Computed values

RPBE on r2SCAN geometries predicts that the recoil ejection of O from the surface of fluorinated monoclinic HfO2(001), with 7.6 bridging F per nm² (kick 25° from the outward normal at a random open azimuth to the O atom, which has 2 O-Hf bonds to the surface and lies 0.21 Å below the highest atom, 1.06 nm² cell at 0 K) (remark: not checked against measurements) has an unrelaxed removal energy of neutral O (all atoms fixed) of 9.17 eV.